Crystal & Space group & Method & Remark & Lowest zone-center optical phonon frequency (negative if imaginary) [cm-1] \\
\hline
Mn4CoPd & P4/mmm & DFT-r2SCAN & doubtful: it relaxed to a cell whose proportions differ from the given one's by over 8% & 85.30 \\